Calculated properties

Task: estimate the HSE06 result for tellurium disulfide in C2.
Answer: calculated Eg^dir 2.50 eV